{"compound": "MgP4O8", "space_group": "P-1, No. 2", "method": "MACE-MPA-0 (machine-learned potential)", "remark": "without LO-TO splitting", "top optical phonon [cm-1]": 1107}
{"compound": "Zr3B2", "space_group": "P4/mbm", "method": "rev-vdW-DF2", "density of states within about 0.2 eV of the Fermi level [states/eV per atom]": 1.032}
{"compound": "ScPb2TaO6", "space_group": "P4/mmm, No. 123", "method": "HSE06 hybrid DFT", "calculated smallest direct gap [eV]": 3.192}
{"compound": "LuV2", "space_group": "P6/mmm", "method": "MS-PBEl", "density of states within about 0.2 eV of the Fermi level [states/eV per atom]": 0.933, "mean Fermi velocity [10⁵ m/s]": 2.997}
{"compound": "LiNbIrAl", "space_group": "P-43m, No. 215", "method": "SevenNet-0 (machine-learned potential)", "highest zone-centre vibration of the computed cell [cm⁻¹]": 469.2, "energy relative to the F-43m order [meV/atom]": 144.5}
{"compound": "NaLiGeTeO6", "space_group": "R3, No. 146", "system": "(0001) plane strained biaxially by -1%", "method": "HSE06 hybrid DFT", "calculated band gap [eV]": 5.4}
{"compound": "TlPtBiO6", "space_group": "P312", "system": "+0.8% biaxial strain in the (10-10) plane", "method": "SOGGA", "calculated band gap [eV]": 0.0}
{"compound": "C4H9NO4Se", "space_group": "Pc", "method": "DD-r2SCANH", "calculated smallest direct gap [eV]": 7.340}
{"compound": "Zr2Mn6B", "space_group": "Fm-3m, No. 225", "system": "120° magnetic order", "method": "DFT (PBEsol)", "lattice constant a [Å]": 7.650, "density [g/cm³]": 7.758, "mean distance to the nearest neighbour [Å]": 2.199}
{"compound": "CuTa2O6", "space_group": "P42/mnm", "system": "-1.5% uniaxial strain along [110]", "method": "r2SCAN meta-GGA", "largest spin moment on one atom [μB]": 0.735, "energy relative to the unstrained cell [meV/atom]": 0.110, "uniaxial stress, positive in tension [GPa]": 1.137}
{"compound": "ScBiO3", "space_group": "P-1, No. 2", "method": "DFT (PBEsol)", "energy of formation [eV/atom]": -2.4}
{"compound": "Nb3W3Mo2", "space_group": "Cmm2, No. 35", "method": "HSEsol", "density of states within about 0.2 eV of the Fermi level [states/eV per atom]": 0.470}
{"compound": "AgS2TaO7", "space_group": "Cmcm", "method": "r2SCAN0", "calculated band gap [eV]": 4.6}
{"compound": "ZnAl2O4 spinel", "space_group": "Fd-3m", "system": "-1% uniaxial strain along [110]", "method": "DD-r2SCANH", "calculated smallest direct gap [eV]": 7.522}
{"compound": "Ti3IrCo2", "space_group": "P-3m1, No. 164", "system": "+3% strain applied along the [1-100] axis", "method": "DFT (PBEsol)", "net moment [μB/atom]": 0.4}
{"compound": "Ba3SrTa2O9", "space_group": "P63/m", "system": "at 6 GPa", "method": "B3PW91", "calculated smallest direct gap [eV]": 6.089}